Calculated properties

Q: What does LAK on r2SCAN geometries give for a Ga atom (bonded to 4 O at 1.82 to 1.85 Å) in amorphous InGaZnO4 of low density (5.53 g/cm³) (defect-free, quenched sample 8) (remark: such values missed their lab check; a learned potential made the glass)?
A: The C_Q (e²qQ/h) of ⁷¹Ga is -7.4 MHz.